Simulation summary

According to RPA@r2SCAN, SrGeO3 in Pm-3m has a ΔHf of -2.49 eV atom⁻¹.

At the HSE level, NbSiC2 in Pmc21 (remark: doubtful: it includes the strain energy of another functional's geometry) shows a ΔHf of 0.05 eV atom⁻¹.

At the rSCAN level, MgCu2SnS4 in P-42m (remark: doubtful: it includes the strain energy of another functional's geometry) shows a ΔHf of -0.75 eV atom⁻¹.

According to GGA-PBEsol, Ni2Pd2GeSi in P4mm (1:1 superlattice) has a ΔHf of -0.42 eV atom⁻¹.

At the TM level, ZrSeHBr in R3m (remark: doubtful: it includes the strain energy of another functional's geometry) shows a ΔHf of -1.31 eV atom⁻¹.

At the PET-OMat-S (machine-learned potential) level, Ir2Co2SiGe in P4mm (1:1 superlattice) shows a ΔHf of -0.24 eV atom⁻¹.

At the PET-MAD-S 1.6 (machine-learned potential) level, Hf3Zr3GeBi2 in P3 (2 + 2 superlattice) shows a ΔHf of -0.40 eV atom⁻¹.

At the GGA-PBEsol level, WIr5 in Cmmm shows a ΔHf of -0.22 eV atom⁻¹.

According to LDA, TiPtPdAu in I-4m2 (remark: doubtful: it includes the strain energy of another functional's geometry) has a ΔHf of -0.66 eV atom⁻¹.

According to GGA-PBEsol, LaFeC2 in Cc has a ΔHf of -0.24 eV atom⁻¹.

At the r²SCAN level, La2AgAuIn6 in P4mm (2 + 2 superlattice) shows a ΔHf of -0.55 eV atom⁻¹.

At the RPA@r2SCAN level, BaPb2 in P-3m1 shows a ΔHf of -0.54 eV atom⁻¹.

At the LDA level, V5Cu in P4/mmm (remark: doubtful: it includes the strain energy of another functional's geometry) shows a ΔHf of 0.08 eV atom⁻¹.

According to GGA-PBEsol, MgTaPt2 in P4/mmm has a ΔHf of -0.75 eV atom⁻¹.

At the GGA-PBEsol level, LiNbFePb in F-43m shows a ΔHf of 0.02 eV atom⁻¹.

According to PET-OMat-S (machine-learned potential), RbKAuP in Ama2 has a ΔHf of -0.49 eV atom⁻¹.

At the GGA-PBEsol level, Cu2SnBi in P-6m2 shows a ΔHf of 0.01 eV atom⁻¹.

According to r²SCAN, CrWB8 in P2/m (1:1 superlattice) has a ΔHf of -0.17 eV atom⁻¹.

According to PET-OMat-S (machine-learned potential), ThSi2-type YSi2 in I41/amd has a ΔHf of -0.55 eV atom⁻¹.

According to SevenNet-0 (machine-learned potential), Co4Pt2Cu3Ni3 in Pmm2 (1 + 1 superlattice) has a ΔHf of 0.02 eV atom⁻¹.

At the HSE level, TaSbRh6 in P4/mmm (1 + 1 superlattice) shows a ΔHf of -0.65 eV atom⁻¹.

At the r²SCAN level, CoIr2PdGe4 in Pm shows a ΔHf of -0.34 eV atom⁻¹.

At the revTPSS level, Zn2Cd2S2SeTe in P-4 (2:2 superlattice) (remark: doubtful: it includes the strain energy of another functional's geometry) shows a ΔHf of -0.53 eV atom⁻¹.

According to HSE, D022 NbAl3 in I4/mmm (remark: doubtful: it includes the strain energy of another functional's geometry) has a ΔHf of -0.53 eV atom⁻¹.